Simulation summary

O vacancy near the interface of a SiO₂ layer on top of Si₃N₄, z = 0.2 Å into a-SiO₂ (z = 0 at interface 2), bonding neighbors: 2 Si by r2SCAN (remark: one site in one model; one charge is only metastable; the defect moves or rebonds away from this site; the same calculation in HSE06 missed its lab check) => +2/+1 trap level above the valence band edge of amorphous Si₃N₄ -0.21 eV, +2/0 trap level above the valence band edge of amorphous Si₃N₄ -0.41 eV, +1/0 trap level above the valence band edge of amorphous Si₃N₄ -0.60 eV